| Formula | Case | Functional | Remark | Areal density of contacts from the film's Zr to the electrode's N [per nm²] | Shortest length of contacts from the film's Zr to the electrode's N [Å] | Mean length of contacts from the film's Zr to the electrode's N [Å] | Areal density of contacts from the film's Zr to the electrode's Ti [per nm²] | Shortest length of contacts from the film's Zr to the electrode's Ti [Å] | Mean length of contacts from the film's Zr to the electrode's Ti [Å] |
|---|---|---|---|---|---|---|---|---|---|
| MFM capacitor at V = 0 (film: Pca21 Hf$_{0.5}$Zr$_{0.5}$O$_2$ (001), both electrodes: TiN (111) with N termination) | 8 cation planes thick, ordered alloy, rock-salt TiN strained to fit the film, abrupt single-domain model, polarization counted from cubic fluorite, with 1 O added for each outermost cation at its top interface, polarized away from the top interface, at the interface that the polarization points toward | r²SCAN+rVV10 | not checked against measurements; an electrode reconstructed; the film reconstructed here | 7.6 | 2.32 | 2.65 | 11.4 | 3.12 | 3.55 |